| Crystal | Symmetry | Case | Functional | Remark | Result |
|---|---|---|---|---|---|
| silicon (100) surface in the 2×1 reconstruction with one hydrogen atom bonded to each dimer atom | - | Hf atom (in C9H24HfN3; bonded to 3 N, and to Si of the surface) of the adsorbed product of the step Si-H* + Hf(NEtMe)4 → Si-Hf(NEtMe)3* + HNEtMe, coverage = 0.85/nm2 | HSE06 ΔSCF on r2SCAN+rVV10 geometries | its lab check passed, but had no case like this; its calibration, in a metal, may not carry over; the product may have lower forms; less sure for a transition metal in a compound | Hf 4f7/2 XPS peak position on a binding-energy scale zeroed at the adsorbate-free surface's vacuum level and calibrated with one measured line 19.99 eV |
| ordered Hf0.5Zr0.5O2 | Pc | La on the Hf site, polar orthorhombic phase, Hf and Zr in alternate (001) planes, charge 0, spin 1/2, about C1 symmetry, nucleus: O with 2 Hf at 2.05 to 2.13 Å and 1 Zr at 2.17 Å, 2.7 Å from the atom with the most spin | r2SCAN on HSE06 geometries | a lower, rearranged state exists; the defect's images may have set the spin's place; in a test radical the isotropic part was over 25% off the all-electron value | isotropic ¹⁷O hyperfine constant A_iso -8.49 MHz; b(¹⁷O) in A∥ = a + 2b -8.51 MHz |
| SiHI2 adsorbed on Si-terminated ZrSi2(021) (axes c < a < b) | - | - | optB88-vdW//rev-vdW-DF2 | the same calculation in rev-vdW-DF2 missed its lab check | formation energy taking HI(g), SiH4(g) and H2(g) as reference states -2.75 eV |
| a C dangling bond (backed by three Si) with added F near the interface of SiO2 on the polar faces of 4H-SiC (model 3) | - | 0.9 Å into the 4H-SiC from interface 2, the C face, (000-1), of 4H-SiC against SiO2 | HSE06 hybrid DFT | one site in one model; the site was built around H, so may be tight; a lower structure may be missing; a nearby site is lower; a lower state of another sort isn't counted; includes a wider rearrangement of the stack; not checked against measurements | BE w.r.t. free F atom (positive = bound, E_F at 4H-SiC CB edge) 2.69 eV |
| gaseous ZrCl2I | - | name: dichloroiodozirconium | ωB97M-V//ωB97X-D3(BJ) | not checked against measurements; a ground state's spin is unsure; probably a little low, as the bonds to iodine come out too short | anion vertical detachment energy 1.80 eV |
| amorphous In-Zn oxide (In:Zn = 1:2) | - | O atom (bonded to 2 In and 2 Zn; 2.45 Å from the defect) at interstitial H (charge +1; as a hydroxyl; nearest metals Zn at 2.5 Å, Zn at 2.6 Å, In at 2.6 Å, In at 2.6 Å and Zn at 2.8 Å) | LAK on r2SCAN geometries | such values missed their lab check; a learned potential made the glass; the sign means little, as η is near 1 | ¹⁷O quadrupole coupling C_Q (eQV_zz/h) -2.03 MHz |
| elementary step CH3CCH* + * → CH3CC* + H* on Ru(10-11) | - | - | RPBE//rev-vdW-DF2 | - | forward activation barrier from the adsorbed reactant 0.48 eV; E_TS relative to the gas-phase reactant -1.85 eV |
| oxygen vacancy with incorporated nitrogen near the interface between amorphous Al2O3 and the amorphous InGaZnO4 beneath it | - | z = 5.1 Å into amorphous Al2O3, with z = 0 at interface 2 | HSE06 hybrid DFT | one site in one model; this method missed its lab check | Fermi-contact term A_iso for N-14, atom of highest spin density, q = +4 45.9 MHz |